Q: What does optB88-vdW//rev-vdW-DF2 give for N(CH3)2 adsorbed on the Si-terminated (112) surface of tetragonal MoSi2 precovered with Si at 14.5 nm⁻² (lateral cell area: 1.65 nm²) (remark: the same calculation in rev-vdW-DF2 missed its lab check on clean surfaces; the surface itself rearranges; the search may have missed a lower arrangement of the layer)?
A: The formation energy relative to CH4(g), NH3(g) and H2(g) is 0.32 eV.

Task: estimate the RPBE//rev-vdW-DF2 result for Cl-precovered Rh(111) (6.0 Cl per nm²) with adsorbed CHOH (lateral cell area: 1.01 nm²) (remark: the same calculation in rev-vdW-DF2 missed its lab check on clean surfaces).
Answer: formation energy relative to CH4(g), H2O(g) and H2(g) 2.04 eV and change in E_ads with respect to the pristine surface (positive = less strongly bound) 0.13 eV